Calculations on In4GaB2N7 in Imm2 with r2SCAN meta-GGA yield a mean electron mass of 0.14 m_e.
Calculations on monoclinic Ge1 Hf1 O8 Si2 in Pm, no. 6 with r2SCAN meta-GGA yield a mean electron mass of 0.65 m_e.
Calculations on tetragonal Ge1 S2 in P4_2/nmc, no. 137 (at a pressure of 4 GPa) with mTASK yield a mean electron mass of 0.27 m_e.
Calculations on cubic Hg3 Sb4 Sc2 in P-43m, no. 215 (+2.4% [110] uniaxial strain) with revTPSS yield a mean electron mass of 0.42 m_e.
With DFT-LDA, we obtain for orthorhombic In6 O1 S2 Se6 in Imm2, no. 44 a mean electron mass of 0.15 m_e.
With r2SCAN+D3(BJ), we obtain for monoclinic C2H6Cd in P2_1/c, no. 14 (at a pressure of 2 GPa) (remark: doubtful) a mean electron mass of 0.70 m_e.
Calculations on orthorhombic C2H4S2 in Pna2_1, no. 33 with r2SCAN+D3(BJ) yield a mean electron mass of 2.35 m_e.
With r2SCAN meta-GGA, we obtain for rhombohedral ordered Hg0.6Zn0.4S in R3m, no. 160 a mean electron mass of 0.07 m_e.
With r2SCAN meta-GGA, we obtain for LaPtSbO6 in P312 (remark: doubtful) a mean electron mass of 2.79 m_e.
Calculations on hexagonal F6 K2 Zr1 in P-62m, no. 189 with DFT (PBEsol) (remark: doubtful) yield a mean electron mass of 2.63 m_e.
As measured, unstrained SiC (6H, P63mc) has an electron mass of 0.61 m_e. With HSE06 hybrid DFT, we obtain for moissanite-6H (SiC) (+5.4% shear deformation between [11-20] and [1-100]) (remark: doubtful: the result may have an error that comes from the set-up or the analysis) a mean electron mass of 0.40 m_e.
Calculations on Na2ZnSiTe4 in I-4 (at 2 GPa) with r2SCAN meta-GGA yield a mean electron mass of 1.03 m_e.
With TASK, we obtain for rhombohedral In2 Mg1 O6 Si1 in R-3, no. 148 a mean electron mass of 0.36 m_e.
Measurements on Kr (solid, Fm-3m) at ambient pressure find an electron mass of 0.5 m_e (from Wannier series of methyl iodide impurity, impurity absorption spectra). Calculations on Kr in Fm-3m (at 2 GPa) with HISS yield a mean electron mass of 0.41 m_e.
With DFT (PBEsol), we obtain for monoclinic Bi4 O9 Sc2 in C2/m, no. 12 a mean electron mass of 1.46 m_e.
Calculations on InGa3Al3As7 in R3m with HSE06 hybrid DFT yield a mean electron mass of 0.08 m_e.
Calculations on rhombohedral ordered Cs1.5Li1.5As in R-3m, no. 166 with DFT (PBEsol) yield a mean electron mass of 0.19 m_e.
Calculations on orthorhombic N3 O3 Y5 in Pmm2, no. 25 with DFT (PBEsol) yield a mean electron mass of 0.47 m_e.
Calculations on orthorhombic Mg2 Se2 Te1 Zn1 in Cmc2_1, no. 36 with LAK yield a mean electron mass of 0.20 m_e.
With rVV10, we obtain for triclinic C10H3Br2Cl2IN2 in P1, no. 1 (at a pressure of 1 GPa) a mean electron mass of 3.66 m_e.
Calculations on InGa3P4 in P3m1 (-1% biaxial strain in the (10-10) plane) with rev-vdW-DF2 yield a mean electron mass of 0.16 m_e.
Calculations on tetragonal C8H32N4O16P4 in I-4, no. 82 (at a pressure of 2 GPa) with HSE06+D3(BJ) yield a mean electron mass of 1.07 m_e.
With HSE12s+SOC, we obtain for orthorhombic CH4N2Te in P2_12_12, no. 18 a mean electron mass of 1.39 m_e.
Calculations on trigonal Hg1 Se4 Te2 Zn5 in P31m, no. 157 with DFT (PBEsol) yield a mean electron mass of 0.06 m_e.
With r2SCAN+D3(BJ), we obtain for monoclinic ordered SbGaS0.5Se2.5 in Cm, no. 8 (remark: doubtful) a mean electron mass of 0.39 m_e.
With HSE06 hybrid DFT, we obtain for H2CdF4 in C2/m (at 2.5 GPa) a mean electron mass of 0.50 m_e.
With LAK, we obtain for rhombohedral Al7 As4 Sb3 in R3, no. 146 (+2.4% [0001] uniaxial strain) a mean electron mass of 0.35 m_e.
Calculations on 3R-YCuO2 (+3% biaxial strain parallel to (0001)) with HSE06 hybrid DFT yield a mean electron mass of 0.67 m_e.
With rVV10, we obtain for monoclinic C8H4P2 in P2_1/c, no. 14 (remark: doubtful: it relaxed to a cell whose proportions differ from the given one's by over 8%) a mean electron mass of 1.43 m_e.
With DFT (PBEsol), we obtain for orthorhombic Al1 Na1 Se4 Zn2 in Ama2, no. 40 a mean electron mass of 0.12 m_e.
Calculations on monoclinic Ba2 Ca1 Mo1 O6 in C2/m, no. 12 with EV93 (remark: doubtful) yield a mean electron mass of 0.98 m_e.
Calculations on monoclinic C5H8Te3 in C2/c, no. 15 (at a pressure of 6 GPa) with r2SCAN+D3(BJ) yield a mean electron mass of 0.27 m_e.